Computed values

Pd2Pt8Al [Immm, orthorhombic] / DFT (r2SCAN) / Vzz(Pd) -0.99 ×10²¹ V/m² / Pd quadrupolar asymmetry parameter ηQ 0.05 / Pd NQCC (absolute value) 15.7 MHz / frequency of the uppermost Pd NQR line 4.72 MHz
CaCo2In3 [Cmcm, orthorhombic] / r2SCAN + SOC / m_orb(Ca) for M ∥ c -0.002 Bohr magnetons / Ca orbital magnetic moment (spin quantization axis along a) -0.001 Bohr magnetons
BaNiO2 [Cmcm], Y on Ba's site, in the growth that favours it most / r2SCAN with HSE06 band edges (remark: further charges may be stable) / formation energy in the +1 charge state with the Fermi level at the valence band maximum 0.59 eV
YAgAu2 [Pmmn] / DFT (r2SCAN) / Au NQCC (absolute value) 49.2 MHz / frequency of the uppermost Au NQR line 24.9 MHz
BaIr2Si2 [Fddd, orthorhombic] / DFT (r2SCAN) / Vzz(Ir) -13.5 ×10²¹ V/m² / Ir quadrupolar asymmetry parameter ηQ 0.80
CuInAl [P4/nmm, tetragonal] / DFT (r2SCAN) / energy above hull (E_hull) 61 meV atom⁻¹
KSn4(PO4)3 [R3c, rhombohedral], for T = 300 K / DFT (r2SCAN) / cutoff frequency for 90% of the phonon heat transport 98 cm-1
MnFe2 [Cmcm, orthorhombic] / r2SCAN + SOC / m_orb(Mn) for M ∥ c 0.002 Bohr magnetons / orbital magnetic moment of manganese with spins along the b axis 0.002 Bohr magnetons
KInSe [Cmcm, orthorhombic] / r2SCAN+rVV10 shifted to the HSE06 gap / calculated absorption edge offset above Eg 0.08 eV / optical absorption coefficient for vertical transitions at a wavelength of 589 nm 20 per μm
Fe3Co2Rh [P4/mmm, tetragonal] / r2SCAN + SOC / m_orb(Rh) for M ∥ c 0.060 Bohr magnetons / Rh orbital magnetic moment (spin quantization axis along a) 0.064 Bohr magnetons
Rb2NaAuF6 [I4/m, tetragonal] / DFT (r2SCAN) / Vzz(Au) -37.3 ×10²¹ V/m² / Au quadrupolar asymmetry parameter ηQ 0.00 / Au NQCC (absolute value) 494 MHz / frequency of the uppermost Au NQR line 247 MHz
zinc-blende BN(110) covered by tetragonal NbAs(001) / r2SCAN+rVV10 / interface dipole potential step ΔV -1.14 eV